HSE06 at r²SCAN's lattice gives a nitrogen dopant on an oxygen site (N_O) in indium gallium zinc oxide (P2/m, No. 10) (ordered rows of Ga and Zn, defect charge -1, Cs point symmetry) an average N–Ga bond length over 2 bonds to the defect N of 1.869 Å.